DFT results

Crystal & Space group & Method & Result \\
\hline
Co$_5$Si & Cmmm & r2SCAN & density of states at the Fermi level 0.70 per eV per atom \\
Ba$_2$LaPuO$_6$ & P2$_1$/c & r²SCAN+U & magnitude of the spin contribution to the plutonium magnetic moment in the presence of SOC 2.61 Bohr magnetons \\
CdMnSnCl$_6$ & P$\bar{3}$1c & r²SCAN+U+rVV10 & spacing between the uppermost valence band and the next one of like spin 0.49 eV \\
Sr$_3$W$_5$N$_{12}$ & Ia$\bar{3}$d & HSE06 & theoretical energy gap 1.69 eV \\